Q: What does r2SCAN+rVV10 give for In3Bi (space group I4/mmm)?
A: The unscreened plasma energy of free electrons is 8.22 eV, the least unscreened plasma energy over polarisations is 7.60 eV, the lowest plasmon is 11.20 eV, the plasmonic quality −ε1/ε2 at 633 nm is 1.2, the sunlight absorbed by an opaque piece is 18 % and the daylight through a 10 nm film is 12 %.

Q: What does r2SCAN meta-GGA give for CoPtSi₄Y₂ (space group Amm2)?
A: The unscreened plasma energy of free electrons is 4.67 eV, the least unscreened plasma energy over polarisations is 2.69 eV, the lowest plasmon is 17.34 eV, the sunlight absorbed by an opaque piece is 44 %, the daylight through a 10 nm film is 30 % and the width of hyperbolic range is 0.00 eV.

Q: What does r2SCAN meta-GGA give for HfIr₅Nb₄ (space group P4/mmm)?
A: The unscreened plasma energy of free electrons is 6.95 eV, the least unscreened plasma energy over polarisations is 6.47 eV, the lowest plasmon is 13.27 eV, the sunlight absorbed by an opaque piece is 38 %, the daylight through a 10 nm film is 14 % and the width of hyperbolic range is 0.00 eV.

Task: estimate the r2SCAN meta-GGA result for Sc2VIr5B2 (space group P4/mbm).
Answer: unscreened plasma energy of free electrons 2.38 eV, least unscreened plasma energy over polarisations 0.66 eV, lowest plasmon 22.10 eV, sunlight absorbed by an opaque piece 47 %, daylight through a 10 nm film 16 % and width of hyperbolic range 0.20 eV

Q: What does r2SCAN meta-GGA give for Cu₂Ga₃Mg₃ (space group Cmcm)?
A: The unscreened plasma energy of free electrons is 5.51 eV, the least unscreened plasma energy over polarisations is 4.86 eV, the lowest plasmon is 13.54 eV, the plasmonic quality −ε1/ε2 at 633 nm is 0.73, the sunlight absorbed by an opaque piece is 26 % and the daylight through a 10 nm film is 20 %.

Q: What does r2SCAN meta-GGA give for AgPdZn₃ (space group P2₁/m)?
A: The unscreened plasma energy of free electrons is 7.55 eV, the least unscreened plasma energy over polarisations is 5.70 eV, the lowest plasmon is 10.48 eV, the plasmonic quality −ε1/ε2 at 633 nm is 1.4, the sunlight absorbed by an opaque piece is 22 % and the daylight through a 10 nm film is 37 %.

Q: What does r2SCAN meta-GGA give for Pd₈Sb₂Ti (space group Immm)?
A: The unscreened plasma energy of free electrons is 2.69 eV, the least unscreened plasma energy over polarisations is 2.13 eV, the plasmonic quality −ε1/ε2 at 633 nm is 0.19, the sunlight absorbed by an opaque piece is 38 %, the daylight through a 10 nm film is 17 % and the width of hyperbolic range is 0.00 eV.

Task: estimate the r2SCAN meta-GGA result for FeNi6As (space group P4/mmm).
Answer: unscreened plasma energy of free electrons 4.32 eV, least unscreened plasma energy over polarisations 3.96 eV, lowest plasmon 16.68 eV, plasmonic quality −ε1/ε2 at 633 nm 0.45, sunlight absorbed by an opaque piece 34 % and daylight through a 10 nm film 17 %

Q: What does r2SCAN meta-GGA give for Ba₅In₄Zn (space group P4/mmm)?
A: The unscreened plasma energy of free electrons is 3.82 eV, the least unscreened plasma energy over polarisations is 2.93 eV, the lowest plasmon is 9.45 eV, the plasmonic quality −ε1/ε2 at 633 nm is 0.62, the sunlight absorbed by an opaque piece is 37 % and the daylight through a 10 nm film is 35 %.

Task: estimate the r2SCAN+rVV10 result for Ba₂Bi₄In₂Mg (space group C2/m).
Answer: unscreened plasma energy of free electrons 3.52 eV, least unscreened plasma energy over polarisations 1.10 eV, lowest plasmon 10.89 eV, sunlight absorbed by an opaque piece 51 %, daylight through a 10 nm film 23 % and width of hyperbolic range 0.61 eV

Q: What does r2SCAN meta-GGA give for AgBaZn₃ (space group Fmm2)?
A: The unscreened plasma energy of free electrons is 4.36 eV, the least unscreened plasma energy over polarisations is 3.53 eV, the lowest plasmon is 9.50 eV, the plasmonic quality −ε1/ε2 at 633 nm is 0.82, the sunlight absorbed by an opaque piece is 29 % and the daylight through a 10 nm film is 26 %.

Task: estimate the r2SCAN meta-GGA result for Al₄GaZn₂ (space group R3̄m).
Answer: unscreened plasma energy of free electrons 10.56 eV, least unscreened plasma energy over polarisations 10.39 eV, lowest plasmon 14.87 eV, plasmonic quality −ε1/ε2 at 633 nm 1.4, sunlight absorbed by an opaque piece 11 % and daylight through a 10 nm film 7 %